According to rev-vdW-DF2, L12 AuCu$_3$ [No. 221] has a density of states within about 0.4 eV of the Fermi level of 0.293 states/eV per atom.

At the DD-r2SCANH level, a neutral Al$_{In}$ center in Al$_3$InN$_4$ [No. 38] (supercell of 32 atoms) shows a computed widest gap near the Fermi level of 4.218 eV and a computed gap between filled and empty levels of 4.218 eV.

At the r2SCAN+D3(BJ) level, the (11-20) face of WNbHfC3 [P3m1] (film 9.5 angstroms in thickness) shows a density of states within about 0.2 eV of the Fermi level of 0.332 states/eV per atom.

At the MACE-MPA-0 (machine-learned potential) level, MnNbRu$_3$Ta [No. 139] shows a shear modulus (Hill average) of 69.71 GPa, a Young's modulus (Hill average) of 188.5 GPa, a highest zone-centre vibration of the computed cell of 244.8 cm⁻¹, an energy of mixing from Ta2MnRu3 and Nb2MnRu3 in the P4/mmm structure of 2.456 meV/atom, a Poisson's ratio (Hill average) of 0.352 and a longitudinal speed of sound in a polycrystal of 5.178 km/s.

At the SevenNet-l3i5 (machine-learned potential) level, AlAsCaO(11-20) [No. 186] (t$_{film}$ = 7.8 Å) shows a surface energy of 0.64 J/m².

According to PBEsol, the (11-20) surface of CsSnSb [P63mc] (4.5 Å film) has an electron affinity of 2.09 eV.

At the r2SCAN level, PdRh$_4$Ta$_5$(101) [No. 123] (t$_{film}$ = 8.4 Å) shows a surface energy of 2.75 J/m².

According to HSE06, AgPt$_4$ [No. 87] has a density of states within about 0.2 eV of the Fermi level of 0.653 states/eV per atom.

According to HSE06, CaMgYZn [No. 216] (remark: doubtful: it includes the strain energy of another functional's geometry) has a formation energy of -0.15 eV per atom.

At the HISS level, Co$_4$Ti$_5$W [No. 123] shows a density of states within about 0.2 eV of the Fermi level of 0.603 states/eV per atom.

At the r2SCAN+rVV10 level, a Fe$_{In}$ center (site 3 of 4) in AsIn$_4$NP$_2$ [No. 1] (1 of 16 replaced) (remark: doubtful: the moment doesn't fit the electron count, so bands are partly filled on this k-mesh) shows a net spin moment of the cell of 4.889 μB and a largest spin moment on one atom of 3.626 μB.

At the r2SCAN level, Nb$_{11}$Ta(001) [No. 71] (t$_{film}$ = 14.8 Å) shows a surface energy of 2.43 J/m².

According to HSE06, BK$_3$P$_2$(110) [No. 15] (t$_{film}$ = 12.3 Å) has a surface energy of 0.24 J/m².

According to PBEsol, Ba5Se3STe [Imm2] has a volume of 36.0 Å³ per atom.

According to PBEsol, CaCu$_2$GeSe$_4$(100) [No. 121] (t$_{film}$ = 6.1 Å) has a surface energy of 0.60 J/m².

According to SevenNet-0 (machine-learned potential), AlSn$_4$ [No. 68] (remark: doubtful: it relaxed to a cell whose proportions differ from the given one's by over 8%) has a formation energy of 0.06 eV per atom.